Mn2ZnTe3 (manganese zinc telluride) (P-3m1, No. 164), -1.5% uniaxial strain along [0001] by LDA -> average volume per atom 21 Å³ per atom